First-principles data

According to TASK, monoclinic In₃GaSe₂S₂ (Cm) has a computed maximum gap around the Fermi energy of 2.111 eV and a computed HOMO-LUMO energy gap ΔE_HL of 2.111 eV.
According to DFT (PBEsol), the (001) surface plane of orthorhombic thallium nickelate (Pnma) (7.8 Å thick film) (remark: doubtful) has a specific surface energy of 1.0 J/m2.
According to DFT-LDA, P_N in tetragonal Ba₂IrAgN (P4/mmm) (1 in every 6 substituted) has a density of states within about 0.4 eV of the Fermi energy of 0.408 states/eV per atom.
According to DFT (r2SCAN), the (110) surface of La3Pt4Ge2 (C2/m) (8.0 Å film) has a density of states within about 0.2 eV of the Fermi energy of 0.637 states/eV per atom.
At the r2SCAN+SOC level, the (101̄0) surface plane of hexagonal HfNiGa (P6̄2m) (5.9 Å thick film) shows a vacuum work function of 4.1 eV.
According to PBEsol+DMFT, the (110) surface of MoCu (P4/mmm) (3.6 Å film) has a maximum dynamically screened moment of a d shell in the paramagnetic state of 0.128 μB, a largest instantaneous d-shell magnetic moment of 1.828 μB and a quasiparticle mass renormalisation of 1.133.
At the r2SCAN+SOC level, trigonal HfTi₂MoN₄ (P3̄m1) shows a density of states within about 0.2 eV of the Fermi energy of 0.419 states/eV per atom.
At the DFT (PBEsol) level, Ga_In in AuCu3-type UIn₃ (1 in every 24 substituted) shows an energy of substitution of -0.1 eV.
At the GAM level, Ir substituting for Co in InCoSb (F-43m) (1 in 8) shows an energy of substitution of -0.6 eV.
According to PBEsol+D3(BJ), tetragonal cadmium oxide (I4/m) has a ΔH_f of -0.9 eV per atom. Measurements on CdO (monteponite, Fm-3m) find a formation enthalpy of -61.7 kcal/mol (298 K).
At the DFT-LDA level, Na substituting for Ba in BaCu2O2 (I41/amd) (1 in 6) shows a computed maximum gap around the Fermi energy of 1.598 eV and a computed HOMO-LUMO energy gap ΔE_HL of 0.000 eV.
According to SCAN, Sb_Sn (site 3 of 6) in monoclinic Sn₆GeSi₅ (Pm) (1 in every 12 substituted) has a density of states within about 0.4 eV of the Fermi energy of 0.212 states/eV per atom.